{"formula": "ZrW3Ge2", "sg": "I4mm", "xc": "PBEsol", "elastic constant C33 [GPa]": 346.2, "elastic constant C44 [GPa]": 40.57, "direction-averaged Drude plasma frequency [eV]": 2.545, "intraband plasma energy for polarisation parallel to the basal plane [eV]": 2.767, "free-carrier plasma energy in the c direction [eV]": 2.027, "orientation-averaged ρλ product [10⁻¹⁶ Ω m²]": 30.21}
{"formula": "SrRh2GeP", "sg": "I4mm", "xc": "PBEsol", "elastic constant C33 [GPa]": 78.51, "elastic constant C44 [GPa]": 69.78, "direction-averaged Drude plasma frequency [eV]": 3.779, "intraband plasma energy for polarisation parallel to the basal plane [eV]": 3.393, "free-carrier plasma energy in the c direction [eV]": 4.452, "orientation-averaged ρλ product [10⁻¹⁶ Ω m²]": 16.98}
{"formula": "InGa2AlAs4", "sg": "I-4", "xc": "r²SCAN", "elastic constant C33 [GPa]": 106.7, "elastic constant C44 [GPa]": 53.27, "ν (Hill average)": 0.251, "calculated Vickers hardness (empirical relation) [GPa]": 6.273, "longitudinal wave velocity of the polycrystalline aggregate [km s⁻¹]": 4.999, "polycrystalline transverse sound velocity [km s⁻¹]": 2.881}
{"formula": "ScFeB2O6", "sg": "R-3", "xc": "PBEsol", "remark": "not the ground state", "elastic constant C33 [GPa]": 215.5, "elastic constant C44 [GPa]": 78.07, "maximum site-projected spin moment [Bohr magnetons]": 3.978, "ν (Hill average)": 0.295, "longitudinal wave velocity of the polycrystalline aggregate [km s⁻¹]": 8.695, "polycrystalline transverse sound velocity [km s⁻¹]": 4.686}
{"formula": "Zr2NiAl8", "sg": "P4/mmm", "xc": "PBEsol", "elastic constant C33 [GPa]": 194.5, "elastic constant C44 [GPa]": 65.28, "ν (Hill average)": 0.248, "longitudinal wave velocity of the polycrystalline aggregate [km s⁻¹]": 6.946, "polycrystalline transverse sound velocity [km s⁻¹]": 4.019, "Debye temperature from elastic wave velocities [K]": 524.0}
{"formula": "SnSi5C6", "sg": "P-4m2", "xc": "PBEsol", "elastic constant C33 [GPa]": 347.5, "elastic constant C44 [GPa]": 198.5, "ν (Hill average)": 0.192, "calculated Vickers hardness (empirical relation) [GPa]": 24.02, "longitudinal wave velocity of the polycrystalline aggregate [km s⁻¹]": 10.07, "polycrystalline transverse sound velocity [km s⁻¹]": 6.222}
{"formula": "Ag2CdSiS4", "sg": "I-42m", "xc": "PBEsol", "elastic constant C33 [GPa]": 85.64, "elastic constant C44 [GPa]": 23.30, "ν (Hill average)": 0.378, "longitudinal wave velocity of the polycrystalline aggregate [km s⁻¹]": 4.474, "polycrystalline transverse sound velocity [km s⁻¹]": 1.981, "Debye temperature from elastic wave velocities [K]": 239.2}
{"formula": "BaRhIrAl2", "sg": "I-4m2", "xc": "SG4", "elastic constant C33 [GPa]": 94.27, "elastic constant C44 [GPa]": 37.18, "ν (Hill average)": 0.267, "longitudinal wave velocity of the polycrystalline aggregate [km s⁻¹]": 4.096, "polycrystalline transverse sound velocity [km s⁻¹]": 2.310, "Debye temperature from elastic wave velocities [K]": 281.5}
{"formula": "Y2Ag2Te", "sg": "P-6m2", "xc": "r²SCAN", "elastic constant C33 [GPa]": 71.67, "elastic constant C44 [GPa]": 3.80, "ν (Hill average)": 0.440, "longitudinal wave velocity of the polycrystalline aggregate [km s⁻¹]": 3.405, "polycrystalline transverse sound velocity [km s⁻¹]": 1.113, "Debye temperature from elastic wave velocities [K]": 126.5}
{"formula": "MgLu3Y2", "sg": "P4/mmm", "xc": "PBEsol", "elastic constant C33 [GPa]": 58.20, "elastic constant C44 [GPa]": 39.15, "ν (Hill average)": 0.254, "longitudinal wave velocity of the polycrystalline aggregate [km s⁻¹]": 3.297, "polycrystalline transverse sound velocity [km s⁻¹]": 1.894, "Debye temperature from elastic wave velocities [K]": 206.6}
{"formula": "Na2MnSnCl6", "sg": "R3", "xc": "PBEsol", "elastic constant C33 [GPa]": 40.97, "elastic constant C44 [GPa]": 13.52, "maximum site-projected spin moment [Bohr magnetons]": 4.402, "ν (Hill average)": 0.343, "longitudinal wave velocity of the polycrystalline aggregate [km s⁻¹]": 3.923, "polycrystalline transverse sound velocity [km s⁻¹]": 1.920}
{"formula": "tristrontium diarsenide", "sg": "P-3m1", "xc": "LDA", "elastic constant C33 [GPa]": 43.88, "elastic constant C44 [GPa]": 29.59, "ν (Hill average)": 0.291, "longitudinal wave velocity of the polycrystalline aggregate [km s⁻¹]": 3.867, "polycrystalline transverse sound velocity [km s⁻¹]": 2.100, "Debye temperature from elastic wave velocities [K]": 223.7}